melt-quenched amorphous InGaZnO4 (quench rate 3 K/ps), O atom (bonded to 1 Ga and 3 Zn; 2.68 Å from the defect) at interstitial H (charge -1; as H on metal; nearest metals Zn at 1.6 Å, Ga at 2.0 Å, Zn at 2.2 Å, Zn at 2.8 Å and Ga at 2.9 Å) | LAK on r2SCAN geometries (remark: such values missed their lab check; a learned potential made the glass; usually not the lowest form at this charge) | quadrupole coupling C_Q of ¹⁷O 1.95 MHz
amorphous mixed oxide of indium, gallium and zinc in the atomic proportions 1:1:2, O atom (bonded to 2 In, 1 Ga and 1 Zn; 2.25 Å from the defect) at interstitial H (charge +1; as a hydroxyl; nearest metals Ga at 2.3 Å, Zn at 2.4 Å, Zn at 2.5 Å, Zn at 2.6 Å and In at 3.1 Å) | HSE06 on r2SCAN geometries (remark: such values missed their lab check; a learned potential made the glass) | quadrupole coupling C_Q of ¹⁷O 3.02 MHz
amorphous gallium-zinc oxide (1:5 Ga:Zn), O atom (bonded to 1 Ga and 3 Zn at 1.83 to 2.30 Å), defect-free quenched configuration #1 | LAK on r2SCAN geometries (remark: such values missed their lab check; a learned potential made the glass) | quadrupole coupling C_Q of ¹⁷O 2.26 MHz